Computed values

| Compound | System | Theory | Effective coordination number of Er | Mean bond length of Er [Å] | Effective coordination number of Hf | Mean bond length of Hf [Å] | Effective coordination number of Zr | Mean bond length of Zr [Å] |
|---|---|---|---|---|---|---|---|---|
| Er:Hf0.5Zr0.5O2 in the antipolar Pbca phase, 6.25 cation% Er, with compensating V_O on 1.56% of O sites | clamped to the polar phase's (001) plane at +2% biaxial strain, in its own lowest orientation, one quasi-random Hf15Zr15Er2O63 cell | r2SCAN+rVV10 | 6.4 | 2.262 | 6.8 | 2.145 | 6.7 | 2.158 |